Computed values

1. In2 Se6 Ta3 [No. 155]: PET-MAD-S 1.6 (machine-learned potential) incompressibility 40 GPa
2. Ru3 Ta1 [No. 221], lattice fixed to that of VRu3: DFT-PBEsol incompressibility 420 GPa
3. Ag1 Co1 Fe1 V1 [No. 47]: DFT-r2SCAN (remark: doubtful: it relaxed to a cell whose proportions differ from the given one's by over 8%) incompressibility 113 GPa
4. Cr1 F4 Pb1 [No. 12]: DFT-PBEsol incompressibility 47 GPa
5. YZn2Al [P63/mmc]: PET-MAD-S 1.6 (machine-learned potential) incompressibility 71 GPa
6. Al1 Mo8 Ni1 Ti2 [No. 2]: PET-OMat-S (machine-learned potential) incompressibility 192 GPa
7. Cd3 Pb2 Se3 Te2 [No. 160]: SevenNet-0 (machine-learned potential) incompressibility 33 GPa
8. Au1 Ga1 S1 Te1 [No. 9]: PET-MAD-S 1.6 (machine-learned potential) incompressibility 24 GPa